Computed values

Calculations on the reaction Ru(cymene)(chd) → Ru(cymene)* + chd* (Ru(cymene)(chd) = (1,3-cyclohexadiene)(p-cymene)ruthenium) at a full inhibitor layer of acetic acid (bound by AcOH → C2H3O2* + ½ H2; 5.6 per nm²) on clean TiN(100) surface (surface cell area 1.78 nm², p = 10 Pa) with transition-state theory on optB88-vdW//r²SCAN+rVV10 (remark: not checked against measurements; a surface atom is drawn up, over an unknown barrier; from a constrained structure, not a true saddle; its electronic state is in doubt; the final products' energy is unknown; the inhibitors move aside, over an unknown barrier; with estimated vibrations) yield a lg(r_net / s⁻¹) per site, competing pathways excluded, T = 150 °C of -71.0, a lg(r_net / s⁻¹) per site, competing pathways excluded, T = 250 °C of -57.9 and a lg(r_net / s⁻¹) per site, competing pathways excluded, T = 350 °C of -49.0.

Calculations on the reaction TiBr4 → TiBr3* + Br* at a full inhibitor layer of butanethiol (bound by BuSH → C4H9S* + ½ H2; 6.1 per nm²) on bare Cu(111) (1.48 nm² cell) with optB88-vdW//r²SCAN+rVV10 (remark: not checked against measurements; an inhibitor lifts off the surface, over an unknown barrier; includes a rearrangement of the surface; the inhibitors move aside, over an unknown barrier; the top may be a constrained point on the way into the layer) yield an ETS − E(separated reactants) of 1.72 eV and an inhibitor-induced shift in transition-state energy (inhibited minus uninhibited surface, each at its best site) of 2.93 eV.